Calculated properties

We ran HSE on monoclinic Ag3TlGa2Se6 (No. 12) and found that its average DOS within approximately ±0.4 eV of the Fermi level is 0.310 states/eV per atom.
When monoclinic CsTlIn2ICl3 (No. 6) is calculated with GGA-PBEsol, the G_Hill is 3.48 GPa, the polycrystalline Young's modulus (Hill) is 9.35 GPa, the Hill-averaged Poisson ratio is 0.343, the isotropic aggregate VP is 1.781 km s⁻¹ and the polycrystalline transverse sound velocity is 0.871 km s⁻¹.
We ran GFN1-xTB (tight binding) on Sn3Si2 (R-3m) (+2% biaxial strain in the (0001) plane, other dimensions held) and found that its strain energy is 9.886 meV atom⁻¹ and its mean biaxial stress (tension positive) is 2.684 GPa.
As measured, Mg2TiO4 (Fd-3m) has a formation enthalpy of -2165 kJ/mol (298 K). When tetragonal Mg2TiO4 (No. 139) is calculated with DFT-LDA (remark: doubtful: it includes the strain energy of another functional's geometry), the formation energy per atom is -2.83 eV per atom.
We ran HSE on trigonal BaBiAsO6 (No. 149) (remark: doubtful) and found that its reciprocal of the direction-averaged inverse hole effective mass is 7.667 mₑ.
When InAl2C (R-3m) is calculated with RPA@r²SCAN, the formation energy per atom is -0.07 eV per atom.
When monoclinic HfTi3Co2Au2 (No. 8) (P = 10 GPa) is calculated with r²SCAN, the unit cell dimension a is 10.69 Å, the b is 8.442 Å, the unit-cell parameter c is 5.982 Å, the volumetric mass density is 11.61 g/cc, the ⟨dNN⟩ is 2.440 Å and the minimum distance from Au to its nearest neighbors is 2.634 Å.
We ran AFQMC on orthorhombic InAl2P2Sb (No. 44) and found that its E_coh is 3.721 eV per atom.
When rhombohedral CB4Cl6O (No. 160) is calculated with GLLB-SC (remark: doubtful: the result may have an error that comes from the set-up or the analysis), the me* is 3.18 mₑ.
When triclinic BaSrCaPbSe4 (No. 2) (P-1-ordered) is calculated with HSE, the formation energy per atom is -1.82 eV per atom.
When Mg2ZrSiO6 (R3) is calculated with GGA-PBEsol, the reciprocal of the direction-averaged inverse hole effective mass is 2.860 mₑ, the G_Hill is 111.9 GPa, the polycrystalline Young's modulus (Hill) is 283.3 GPa, the elastic tensor component C11 is 363.0 GPa and the elastic tensor component C12 is 135.6 GPa.
When C5H3Br2N (Fmm2) is calculated with r²SCAN+D3(BJ), the formation energy per atom is -0.04 eV per atom.
We ran MACE-MPA-0+D3(BJ) (machine-learned potential) on monoclinic C18H8N4O2 (No. 14) (P = 4 GPa) (remark: without LO-TO splitting) and found that its top zone-centre optical mode is 3246 cm^-1.
We ran PET-OMAD-S (machine-learned potential) on tetragonal SnSi7 (No. 115) and found that its bulk modulus B0 is 79 GPa.
When tetragonal KLaZrSnO6 (No. 112) is calculated with HSE (remark: doubtful: it includes the strain energy of another functional's geometry), the configurational energy (I-4 ordering taken as zero) is 8.623 meV atom⁻¹.
We ran BEEF-vdW on monoclinic Hf2Zr2Se7Te (No. 6) (uniaxially strained by +0.75% along [100]) and found that its strain energy is 0.423 meV atom⁻¹ and its uniaxial stress (+ tensile, − compressive) is 0.659 GPa.
In the lab, unstrained C (graphite, P63/mmc) shows a refractive index of 2.5 (at 589 nm). When graphite (C) (No. 194) (+1.5% [1-100] uniaxial strain, lateral dimensions fixed) is calculated with r²SCAN+rVV10, the power reflection coefficient at 589 nm is 27.16 %, the index of refraction at 589 nm is 2.490, the optical constant k at λ = 589 nm is 1.222, the index of refraction at 193 nm is 0.839 and the optical constant k at λ = 193 nm is 0.574.
When rhombohedral Y2ScRu9 (No. 166) is calculated with r²SCAN, the average volume per atom is 16.9 Å^3/atom.
When monoclinic Ba2FeCu3Ga10 (No. 8) (P = 2.5 GPa) is calculated with r²SCAN, the average DOS within approximately ±0.4 eV of the Fermi level is 0.351 states/eV per atom.
We ran HSE on Ag2FeSiS4 (Pc) (spins up-up-down-down) and found that its largest local magnetic moment (spin contribution) is 3.455 μB.
When tetragonal CaNiSn (No. 129) (uniaxially strained by -1% along [001]) is calculated with r²SCAN, the unit cell dimension a is 4.460 Å, the unit-cell parameter c is 6.736 Å, the volumetric mass density is 5.391 g/cc, the ⟨dNN⟩ is 2.740 Å, the minimum distance from Ca to its nearest neighbors is 3.060 Å and the d_max from Ca to its first coordination shell is 3.391 Å.
When monoclinic RhSnTe (No. 14) (P = 1 GPa) is calculated with PET-OMat-S (machine-learned potential), the average volume per atom is 22.8 Å^3/atom.
When monoclinic Pb2CdSnSe2S2 (No. 6) ((100) in-plane biaxial strain of +0.8%) is calculated with r²SCAN, the unit cell dimension a is 7.239 Å, the b is 4.218 Å, the unit-cell parameter c is 20.53 Å, the volumetric mass density is 6.895 g/cc, the ⟨dNN⟩ is 2.860 Å and the minimum distance from Pb to its nearest neighbors is 2.881 Å.
We ran r²SCAN on rock-salt ScN (No. 225) ((001) in-plane biaxial strain of +0.5%) and found that its strain energy is 0.705 meV atom⁻¹ and its mean biaxial stress (tension positive) is 2.275 GPa.
Experiment gives Co2P (Pnma) a formation enthalpy of -45 kcal/mol (298 K). When cubic Co2P (No. 225) is calculated with SevenNet-l3i5 (machine-learned potential), the formation energy per atom is -0.53 eV per atom.
We ran r²SCAN on hexagonal Hf3Zr3RuSb2 (No. 189) and found that its average DOS within approximately ±0.2 eV of the Fermi level is 0.870 states/eV per atom.
When CaRuO4 (I41/amd) is calculated with vdW-DF-cx, the computed lowest direct bandgap is 0.434 eV.
When rhombohedral MnFe3Pb4 (No. 146) is calculated with GGA-PBEsol, the total magnetic moment per atom is 1.27 μB/atom.
We ran revTPSS on monoclinic TeO2 (No. 15) and found that its me* is 0.47 mₑ.
When hexagonal RbTlSc2S4 (No. 187) is calculated with HSEsol, the average volume per atom is 23.0 Å^3/atom.
We ran PBEsol+D3(BJ)-ATM on monoclinic CaOF (No. 12) ((001) in-plane biaxial strain of +2.4%) and found that its average volume per atom is 12.9 Å^3/atom.
We ran HSE on tetragonal V2CrMn (No. 123) and found that its formation energy per atom is 0.41 eV per atom.